Simulation summary

Q: What does HSE06 on r²SCAN geometries give for Si3Ge in the P-4m2 structure with 6.25% substitution of Ge by Mn (7.5×10²⁰ cm⁻³) (ordered alloy, periodic array of neutral dopants, at the undoped r2SCAN lattice, no spin-orbit coupling) (remark: not checked against measurements; its carriers are neither clearly free nor bound; the valence band edge is ill-defined)?
A: The centroid of the minority-spin Mn d resonance in the conduction band, measured from the valence band maximum is 2.35 eV, the bottom of the minority-spin Mn d level in the conduction band above the valence band edge is 1.67 eV, the upper band edge of the Mn d level (minority spin) in the CB above the VB edge is 3.23 eV, the occupancy of the minority-spin Mn d level in the conduction band is 0.0 % and the share on Mn of the minority-spin Mn d level in the conduction band is 36 %.